Simulation summary

r2SCAN predicts that Ba2PdNiSb2 [P-6m2] has a transverse elastic wave velocity in the polycrystal of 1.885 km/s and a θ_D^el of 203.8 K.
PBEsol predicts that Pt5Co2Sn [I4/mmm] has a transverse elastic wave velocity in the polycrystal of 2.083 km/s and a θ_D^el of 286.0 K.